Formula; Space group; Case; Functional; Remark; Result
PbVAsO6; P312; (11-20) surface, 10.0 Å film; DFT-HSE06; -; ionisation energy 7.70 eV
K3TiTa2O9; P-3m1; neutral O vacancy (next to 1 Ta and 1 Ti), 30-atom cell, from the pure elements; DFT-HSE06; doubtful: it includes the strain energy of another functional's geometry; energy of formation -1.80 eV
MoVN₂; P6̄m2; -; DFT-r2SCAN; -; heat of formation -0.90 eV/atom
Y2Ni4AuAs3; P-4m2; neutral Y-on-Ni antisite (site 1 of 3), 30-atom cell; PBEsol+DMFT; -; "largest lasting magnetic moment of any d shell in the paramagnetic regime 0.057 Bohr magnetons; largest unscreened (instantaneous) d-shell local moment 0.984 Bohr magnetons"
AlSr; R3̄m; (112̄0) face, 8.9 Å thick layer; DFT-r2SCAN; -; surface formation energy 0.73 J/m²
Ni₆LaSi₄; P6̄m2; Ga_Si center (9-fold site), substitution level 1/12; r2SCAN+rVV10; -; ΔE_sub 0.77 eV
GaPtMo₆; Pm3̄; -; DFT-PBEsol; -; electronic density of states near the Fermi level (within about 0.4 eV) 0.677 states/eV per atom
half-Heusler PtTiGe; -; Lu_Pt center, 12.5% Lu-doped; DFT-r2SCAN; -; lattice parameter a 5.958 angstrom
GdKS₂; R3̄m; (112̄0) face, 8.1 Å thick layer; DFT (LDA); -; magnetization M 1.75 μB per atom
SnZrHf₂Se₇S; Cm; -; rev-vdW-DF2; -; heat of formation -1.09 eV/atom
Ga₂AlMn₆B₆; C2/m; -; DFT-r2SCAN; doubtful: it includes the strain energy of another functional's geometry; energy relative to the composition-weighted average of Mn₂AlB₂ and Mn₂GaB₂ in their Cmmm forms 16.55 meV/atom
CoRu₂; P3̄m1; (0001) face, 6.3 Å thick layer; DFT-PBEsol; -; E_vac − E_F 5.36 eV